When CHCHCCO adsorbed on Ir(111) is calculated with rev-vdW-DF2, the minimum adsorbate–surface C–Ir distance is 2.04 Å, the length of the C–H bond in the adsorbed state is 1.10 Å, the largest C-C bond length inside the adsorbate is 1.48 Å and the length of the C–O bond in the adsorbed state is 1.20 Å.

When CH2CHCHC adsorbed on Al/Ir-terminated IrAl(110) is calculated with rev-vdW-DF2, the minimum adsorbate–surface C–Ir distance is 2.04 Å, the minimum adsorbate–surface C–Al distance is 2.08 Å, the largest C-C bond length inside the adsorbate is 1.50 Å and the longest C–H bond in the adsorbed species is 1.10 Å.